{"formula": "Ca3In2P4(110) surface", "sg": "Pnnm", "case": "outermost layer P, subsurface In, Ca and P", "xc": "r2SCAN", "outward shift δz of outer P atoms with respect to mid-slab [Å]": -0.20}
{"formula": "ZrGa(001) surface", "sg": "I41/amd", "case": "outermost layer Zr, subsurface Ga", "xc": "r2SCAN", "outward shift δz of outer Zr atoms with respect to mid-slab [Å]": -0.22}
{"formula": "TbAl4(001) surface", "sg": "Imma", "case": "outermost layer 2 Al, subsurface TbAl", "xc": "r2SCAN", "outward shift δz of outer Al atoms with respect to mid-slab [Å]": -0.01}
{"formula": "Sr4AlRuO8(010) surface", "sg": "Cmmm", "case": "outermost layer 2 O, subsurface 2 Sr", "xc": "r2SCAN", "outward shift δz of outer O atoms with respect to mid-slab [Å]": -0.01}